First-principles data

triclinic Ga3Y15TeS11 (-231) surface in P1 by r2SCAN => r²SCAN adsorption energy E_ads of molecularly adsorbed NH3 -1.04 eV